r²SCAN gives K2CdI2F2 (space group I4/mmm) a conduction-band density of states effective mass of 0.46 m_e, an electron effective mass in the lightest direction of 0.34 m_e, a m*e along the heaviest axis of 0.56 m_e, an energy separation to the next conduction band at the CBM of 3.23 eV, a hole DOS mass of 4.70 m_e and a lowest hole effective mass in any crystal direction of 1.72 m_e.
r2SCAN+rVV10 predicts that sodium hexachlorostannate(IV) (space group R3, no. 146) has a conduction-band density of states effective mass of 1.06 m_e, an electron effective mass in the lightest direction of 0.87 m_e, a m*e along the heaviest axis of 1.38 m_e, an energy separation to the next conduction band at the CBM of 3.39 eV, a hole DOS mass of 22.60 m_e and a lowest hole effective mass in any crystal direction of 13.61 m_e.
r²SCAN gives tetragonal bismuth oxide iodide a conduction-band density of states effective mass of 0.79 m_e, an electron effective mass in the lightest direction of 0.21 m_e, a m*e along the heaviest axis of 15.14 m_e, an energy separation to the next conduction band at the CBM of 0.76 eV, a hole DOS mass of 3.70 m_e and a lowest hole effective mass in any crystal direction of 0.54 m_e.
r2SCAN+rVV10 gives PbHgF6 (space group R-3, no. 148) a conduction-band density of states effective mass of 0.50 m_e, an electron effective mass in the lightest direction of 0.47 m_e, a m*e along the heaviest axis of 0.52 m_e, an energy separation to the next conduction band at the CBM of 4.52 eV, a hole DOS mass of 11.11 m_e and a lowest hole effective mass in any crystal direction of 1.73 m_e.
r2SCAN+rVV10 gives Rb2TiCl4F2 (space group C2/m, no. 12) a conduction-band density of states effective mass of 4.97 m_e, an electron effective mass in the lightest direction of 2.72 m_e, a m*e along the heaviest axis of 41.68 m_e, an energy separation to the next conduction band at the CBM of 0.75 eV, a hole DOS mass of 2.65 m_e and a lowest hole effective mass in any crystal direction of 1.16 m_e.
r2SCAN+rVV10 gives vacancy-ordered double perovskite cesium titanium(IV) iodide a conduction-band density of states effective mass of 5.53 m_e, an electron effective mass in the lightest direction of 2.05 m_e, a m*e along the heaviest axis of 2.05 m_e, an energy separation to the next conduction band at the CBM of 0.37 eV, a hole DOS mass of 4.15 m_e and a lowest hole effective mass in any crystal direction of 1.09 m_e.
r2SCAN+rVV10 predicts that Pb2ZnTeO6 (space group Fm-3m, no. 225) has a conduction-band density of states effective mass of 0.32 m_e, an electron effective mass in the lightest direction of 0.32 m_e, a m*e along the heaviest axis of 0.32 m_e, an energy separation to the next conduction band at the CBM of 5.00 eV, a hole DOS mass of 4.71 m_e and a lowest hole effective mass in any crystal direction of 1.27 m_e.
r2SCAN+rVV10 predicts that rubidium hexafluoroantimonate (space group R-3, no. 148) has a conduction-band density of states effective mass of 0.82 m_e, an electron effective mass in the lightest direction of 0.83 m_e, a m*e along the heaviest axis of 0.86 m_e, an energy separation to the next conduction band at the CBM of 5.00 eV, a hole DOS mass of 37.40 m_e and a lowest hole effective mass in any crystal direction of 16.60 m_e.
r2SCAN+rVV10 gives vacancy-ordered double perovskite cesium tin(IV) chloride a conduction-band density of states effective mass of 0.55 m_e, an electron effective mass in the lightest direction of 0.57 m_e, a m*e along the heaviest axis of 0.57 m_e, an energy separation to the next conduction band at the CBM of 3.90 eV, a hole DOS mass of 8.72 m_e and a lowest hole effective mass in any crystal direction of 2.47 m_e.
r2SCAN+rVV10 gives Na2PbF6 (space group P-31m) a conduction-band density of states effective mass of 0.86 m_e, an electron effective mass in the lightest direction of 0.86 m_e, a m*e along the heaviest axis of 0.90 m_e, an energy separation to the next conduction band at the CBM of 5.00 eV, a hole DOS mass of 24.91 m_e and a lowest hole effective mass in any crystal direction of 9.59 m_e.
r2SCAN+rVV10 predicts that TiGe3O8 (space group P-4m2, no. 115) has a conduction-band density of states effective mass of 0.59 m_e, an electron effective mass in the lightest direction of 0.50 m_e, a m*e along the heaviest axis of 0.92 m_e, an energy separation to the next conduction band at the CBM of 1.26 eV, a hole DOS mass of 11.00 m_e and a lowest hole effective mass in any crystal direction of 6.38 m_e.
r2SCAN+D4 predicts that cadmium(II) chloride (space group Pnnm, no. 58) has a conduction-band density of states effective mass of 0.36 m_e, a minimum energy separation to the next conduction band for states near the CBM of 2.83 eV, an electron effective mass in the lightest direction of 0.33 m_e, a m*e along the heaviest axis of 0.43 m_e, an energy separation to the next conduction band at the CBM of 3.01 eV and a hole DOS mass of 5.18 m_e.
r2SCAN+rVV10 predicts that tin dichloride difluoride (space group I4/mmm, no. 139) has a conduction-band density of states effective mass of 0.67 m_e, an electron effective mass in the lightest direction of 0.69 m_e, a m*e along the heaviest axis of 0.71 m_e, an energy separation to the next conduction band at the CBM of 5.00 eV, a hole DOS mass of 18.90 m_e and a lowest hole effective mass in any crystal direction of 5.61 m_e.
r2SCAN+rVV10 gives HgZn2F6 (space group P-31m, no. 162) a conduction-band density of states effective mass of 0.44 m_e, an electron effective mass in the lightest direction of 0.45 m_e, a m*e along the heaviest axis of 0.46 m_e, a hole DOS mass of 11.00 m_e, a lowest hole effective mass in any crystal direction of 2.48 m_e and a largest principal effective mass of holes of 2.62 m_e.
r2SCAN+D4 predicts that Cd2ZnCl6 (space group P-31m, no. 162) has a conduction-band density of states effective mass of 0.27 m_e, a minimum energy separation to the next conduction band for states near the CBM of 2.56 eV, an electron effective mass in the lightest direction of 0.27 m_e, a m*e along the heaviest axis of 0.28 m_e, an energy separation to the next conduction band at the CBM of 2.64 eV and a hole DOS mass of 8.98 m_e.
r2SCAN+rVV10 predicts that lead metastannate (space group R-3, no. 148) has a conduction-band density of states effective mass of 3.44 m_e, an electron effective mass in the lightest direction of 0.62 m_e, a m*e along the heaviest axis of 2.20 m_e, an energy separation to the next conduction band at the CBM of 1.83 eV, a hole DOS mass of 5.65 m_e and a lowest hole effective mass in any crystal direction of 1.19 m_e.